Be₄Ba₁₅O₁₂Te₇ in #164 by DFT-r2SCAN => magnetization M 0.00 μB per atom